First-principles data

Calculations on a metal with a share of the trapped electrons at an O vacancy holding one H (charge -1; with two electrons trapped on metals) in gallium zinc oxide (amorphous, 1 Ga per 1 Zn) with LAK on r2SCAN geometries (remark: such values missed their lab check; a learned potential made the glass; some sites may ionize in a larger cell; some sites aren't minima in HSE06; some sites include a lasting rearrangement of the glass) yield a ⁶⁷Zn nuclear quadrupole coupling constant C_Q (mean absolute value, 23 sites with Zn in that position) of 28.7 MHz, a lower end of the range of ⁶⁷Zn C_Q magnitudes across 23 sites occupied by zinc of 14.4 MHz, a greatest magnitude of C_Q = e²qQ/h for ⁶⁷Zn among 23 sites where the species is Zn of 54.0 MHz, a site-to-site variation in the absolute ⁶⁷Zn quadrupole coupling constant C_Q (1σ, 23 zinc sites) of 10.6 MHz, a mean absolute value of C_Q(Zn-67) over the 4 sites bonded to 2 O of 45.0 MHz and a mean absolute value of C_Q(Zn-67) over the 18 sites bonded to 3 O of 24.5 MHz.
With LAK on r2SCAN geometries, we obtain for a metal with a share of the trapped electrons at an O vacancy (charge 0) in amorphous In-Zn oxide (In:Zn = 1:5) (remark: such values missed their lab check; a learned potential made the glass; some sites may ionize in a larger cell; some sites include a lasting rearrangement of the glass) a ⁶⁷Zn nuclear quadrupole coupling constant C_Q (mean absolute value, 29 sites with Zn in that position) of 21.7 MHz, a lower end of the range of ⁶⁷Zn C_Q magnitudes across 29 sites occupied by zinc of 9.7 MHz, a greatest magnitude of C_Q = e²qQ/h for ⁶⁷Zn among 29 sites where the species is Zn of 55.7 MHz, a site-to-site variation in the absolute ⁶⁷Zn quadrupole coupling constant C_Q (1σ, 29 zinc sites) of 12.3 MHz, a mean absolute value of C_Q(Zn-67) over the 4 sites bonded to 2 O of 42.9 MHz and a mean absolute value of C_Q(Zn-67) over the 25 sites bonded to 3 O of 18.3 MHz.